Simulation summary

We ran PBE on AlIn (P4/mmm) (+4.5% uniaxial strain along [001], other dimensions held) and found that its lowest q = 0 optical phonon frequency ν_opt (minus sign if imaginary) is 82.29 cm-1.